DFT results

Na2MgCl4 (#55); r2SCAN; self-trapped hole (STH) level above Ev 2.95 eV; self-trapping energy EST of a hole 1.03 eV
SiGe/Ge7Sn (−2.5% strain) with Si–Si pairs; PBEsol; magnitude of the barrier strain 1.51 %
KHg2(SO3)Cl3 (#36); HSE06+D3; calculated electronic band gap 4.06 eV
+1% strained Si(111) with a mixed 2:1 H/SH termination; PBEsol; E_grafting -0.139 eV per site
alpha-Rh2As; r2SCAN; D_calc 10.11 g/cm^3; E_hull (compound itself excluded from the hull) -116 meV atom⁻¹; cohesive energy per atom 5.11 eV per atom; density of states at the Fermi level 0.34 per eV per atom
ZrO2: monoclinic ZrO2 with 2 H added, structure 0525fc; our DFT code (PBEsol); E − E_initial -1.84 eV
CsBaInTe3(110) surface (#63); r2SCAN+rVV10; surface energy 0.34 J m⁻²
GaSb:Zn ([Zn] = 10^18.82 cm⁻³, growth temperature 500 °C, anion share 0.7); VASP (PBEsol with hybrid band edges) (remark: in holes, at the solubility limit); log10 of the doping limit in cm⁻³ 20.20
solid solution of 30 mol% AlAs in GaAs, Mg-doped at a level of 10^18 cm⁻³, after growth at 800 °C with anion share 0.5; our DFT code (r2SCAN); log10 hole carrier concentration (cm-3) 17.89; supersaturation (μ − μ_sat) -0.473 eV
H2O adsorbed on LiCl(001) under +2% strain; VASP (PBE-D3); binding energy Eb 0.538 eV
Na3SiHS3 (#160); r2SCAN; D_calc 1.86 g/cm^3; E_hull (compound itself excluded from the hull) 18 meV atom⁻¹; cohesive energy per atom 3.45 eV per atom
ZrBe4Al8 (#139); r2SCAN; mean atomic volume 13.9 Å3/atom
ThNi2H2(20-21) surface (#191), NM calculation; r2SCAN+rVV10; workfunction 3.92 eV
orthorhombic YAlO3, H interstitial; r2SCAN; Eb of one added H atom -3.53 eV; effective volume of one added hydrogen atom 3.8 Å3; Δμ_tot of the cell upon incorporation of a single H atom 1 μB
Y3Ni2Si3 (Cmcm); r2SCAN; magnetic moment 0.00 μB/atom
Be2Al3As3I4(010) surface (#20); r2SCAN+rVV10; E_vac − E_VBM (semilocal DFT) 5.27 eV; semilocal EA 3.08 eV
Ba5B2O2N4 (#139); r2SCAN; magnetic moment 0.00 μB/atom
AlB2-type YbB2; PBE; magnetic moment 0.00 μB/atom
HfAgGa(10-12) surface (#187); r2SCAN; surface energy 1.53 J m⁻²
Ni2IrZn2(112) surface (#12); r2SCAN (remark: on (112), next to Ir and Ni); DFT-r2SCAN energy of side-by-side CH4 dissociation products -0.21 eV
CuSbTe2 (#186); HSE06; calculated electronic band gap 0.75 eV
Al-doped 4H-SiC (10^17.7 cm⁻³) grown at 1300 °C with an anion share of 0.8; HSE06 defect energies in mass action; log10 hole carrier concentration (cm-3) 16.84; supersaturation (μ − μ_sat) -0.654 eV
Tl2ZnTe2 (P-4m2); HSE06+D3; D_calc 8.07 g/cm^3; E_hull (compound itself excluded from the hull) 77 meV atom⁻¹
Mg3TeO6 (#146); r2SCAN; formation energy from the elements -2.33 eV per atom
Li2BaO2 (C2/m); r2SCAN; formation energy from the elements -2.15 eV per atom
MgVO3 (#63), neutral O monovacancy; r2SCAN+U; M_tot(with vacancy) − M_tot(pristine) 2 μB
InGaTeO6 (#149); r2SCAN+rVV10; magnetic moment 0.00 μB/atom
LiInSiO4 (#62); r2SCAN; D_calc 4.60 g/cm^3; E_hull (compound itself excluded from the hull) -10 meV atom⁻¹; cohesive energy per atom 5.36 eV per atom
YBiCl6 (#146); r2SCAN+rVV10; magnetic moment 0.00 μB/atom
Cl–Si–O–Si(NH)–NH2 dimers; PBE; E_strain + E_steric 0.74 eV per dimer
BaPdTl (C2/m), (11-2) surface; r2SCAN; surface energy 0.53 J m⁻²
Zr3Mo2Ga3B (P63/mcm), (10-10) surface; r2SCAN; surface energy 1.88 J m⁻²